Computed values

| Formula | Case | Method | Remark | sum of the two in-plane components of the infrared intensity per cell [km/mol] |
|---|---|---|---|---|
| a-SiO2 (4.1 OH/nm²) | band of the umbrella of CH3 bonded to Si (2 modes per cell) at the reacting site after the step O-H* + SiMe3(OEt) → O-SiMe2(OEt)* + CH4, cell area 1.5 nm² | PBEsol | not checked against measurements; one small patch, and a learned potential made the glass; the product may have lower forms; rough, from few k-points | 67 |